formula, space group, system, functional, result
rhodium ditelluride, "Pa-3, No. 205", -, r2SCAN+rVV10, magnetization M 0.00 μB per atom
Cu2CdGeTe3Se, "Cm, No. 8", silver interstitial defect, "the study of a defect (r2SCAN+rVV10, against HSE06's band edges)", defect formation energy at mid-gap under the most favorable growth conditions 0.87 eV; interstitial E_f at EF = Eg/2 (elemental chemical potential) 0.82 eV
MnGeBr4, "C2/m, No. 12", -, r2SCAN+U+rVV10, maximum atomic magnetic moment μ_max 4.57 Bohr magnetons; magnetization 0.00 T; energy gain of the FM state over the most stable alternative spin configuration -1 meV per magnetic atom
Y12Ni6Tl, Im-3, (110) surface, r2SCAN, vacuum work function 3.48 eV